DD-r2SCAN gives the C_i defect in monoclinic zirconia (P21/c) (spin-polarized, total moment 0 μB at charge state +4 and 1 μB at charge state +3, not the lowest-energy structure but a metastable one at charge state +3) (remark: one charge is never the lowest (negative U); the host also self-traps holes; such values missed their lab check) an E_em^vert (h⁺ capture, initial q = +3) of 1.25 eV and a vertical absorption energy for exciting a valence band electron to the defect at charge +4 of 5.05 eV.